DFT results

Crystal; System; Method; Remark; Result
a regular Si-Si bond near the interface of SiO2 on Si(001) (model 3); 1.6 Å into the Si from interface 1, total charge 0, reaction: Si-Si + NH3 → Si-NH2 + H-Si; r2SCAN + transition-state theory with a kT/h prefactor; "one path at one site in one model; more than one step, with one saddle converged; not checked against measurements"; "order of magnitude, log10(k/s⁻¹), of the forward rate with zero-point vibrational energy correction at 125 °C -19.9; order of magnitude, log10(k/s⁻¹), of the forward rate with zero-point vibrational energy correction at 400 °C -6.3; log10 k_−1 (k_−1 in s⁻¹, reverse step, ZPE-corrected) at 125 °C -7.7; log10 k_−1 (k_−1 in s⁻¹, reverse step, ZPE-corrected) at 400 °C 0.9"
SiO2 on Si0.75Ge0.25(001) strained to Si; Si dangling bond (backed by two Si and one Ge, a centre of the Pb family) near the interface, 0.9 Å into the Si0.75Ge0.25 from interface 1, total charge 0, reaction: Si-H + H2S → Si-SH + H2; r2SCAN + transition-state theory with a kT/h prefactor; "one path at one site in one model; the reactants have a lower arrangement; not checked against measurements"; "order of magnitude, log10(k/s⁻¹), of the forward rate with zero-point vibrational energy correction at 125 °C -0.3; order of magnitude, log10(k/s⁻¹), of the forward rate with zero-point vibrational energy correction at 400 °C 5.3"